First-principles data

Q: What does WC give for YAgTe<sub>2</sub> [P-3m1]?
A: The ΔH<sub>f</sub> is -0.90 eV/atom.

Q: What does PBEsol give for V<sub>4</sub>Cr [I4/m]?
A: The density ρ is 6.775 g/cc, the avg. NN distance r<sub>NN</sub> is 2.494 Å, the cell parameter a is 6.563 Å, the cell length c is 2.910 Å and the mean distance between the vanadium site and the 14 closest atoms is 2.706 Å.

Task: estimate the r²SCAN result for ScZrGe<sub>2</sub>As<sub>2</sub> [P4mm].
Answer: cell parameter a 3.697 Å, cell length c 8.383 Å, density ρ 6.252 g/cc, avg. NN distance r<sub>NN</sub> 2.705 Å and average distance d<sub>avg</sub> from Ge to the 8 nearest atoms 2.787 Å

Q: What does TASK give for FeRh<sub>2</sub>In [P4/mmm]?
A: The mean density of states in a window of roughly ±0.2 eV centred on E<sub>F</sub> is 0.569 states/eV per atom, the average electron speed at the Fermi level is 3.379 10⁵ m/s, the spin polarization near the Fermi level is -44.79 % and the maximum atom-resolved spin moment is 3.602 Bohr magnetons.

Q: What does r2SCAN+rVV10 give for WMo<sub>3</sub>Te<sub>8</sub> [Imm2] (+3% equibiaxial strain in (010), other strain components zero) (remark: without LO-TO splitting)?
A: The maximum zone-center phonon frequency (no LO-TO splitting) is 285 cm⁻¹.

Q: What does PBEsol give for ScZrRuPt [F-43m] (+2% equibiaxial strain in (001), other strain components zero)?
A: The mean density of states in a window of roughly ±0.2 eV centred on E<sub>F</sub> is 0.735 states/eV per atom, the average electron speed at the Fermi level is 4.428 10⁵ m/s, the elastic strain energy is 13.91 meV per atom and the average in-plane normal stress (+ tensile, − compressive) is 6.245 GPa.

Q: What does PBEsol+DMFT give for MoZn<sub>4</sub> [Im-3m]?
A: The largest screened d-shell local moment in the paramagnetic phase is 1.507 Bohr magnetons and the largest instantaneous d-shell moment m<sub>inst</sub> is 2.156 Bohr magnetons.

Q: What does PET-OMat-S (machine-learned potential) give for Ru<sub>2</sub>CuAl [Fm-3m]?
A: The incompressibility is 200 GPa.

Task: estimate the LDA result for Li4HF3 [Pm-3m] (+0.75% shear strain between [110] and [001]).
Answer: theoretical lowest direct band-gap energy E<sub>dir</sub> 6.961 eV

Q: What does PBEsol+U give for cubic perovskite BaMoO<sub>3</sub>?
A: The softest optical mode frequency at q = 0 (negative if unstable) is 137.2 cm⁻¹.

Q: What does r2SCAN+rVV10+SOC give for ReNb<sub>2</sub>S<sub>2</sub>Se<sub>4</sub> [P3m1]?
A: The mean density of states in a window of roughly ±0.2 eV centred on E<sub>F</sub> is 0.618 states/eV per atom, the maximum atom-resolved spin moment is 0.837 Bohr magnetons and the maximum on-site orbital magnetic moment (absolute value) is 0.239 Bohr magnetons.

Task: estimate the M08-SO result for NaLiCdTiO<sub>4</sub> [I-4] (+3% (001) biaxial strain).
Answer: theoretical lowest direct band-gap energy E<sub>dir</sub> 7.841 eV